DFT results

monoclinic AuAgSb3 (gold silver antimonide) (C2, No. 5) / DFT-PBE / formation energy: 0.1 eV per atom
tetragonal lithium aluminum nitride (I4_1/amd, No. 141) / DFT-PBEsol / calculated band gap: 0.5 eV [experiment: Li3AlN2 (Ia-3): band gap = 4.4 eV (direct)]